{"formula": "HfWTi2Si4", "sg": "Pm, #6", "xc": "revTPSS", "remark": "doubtful: it includes the strain energy of another functional's geometry", "ΔH_f [eV per atom]": -0.69}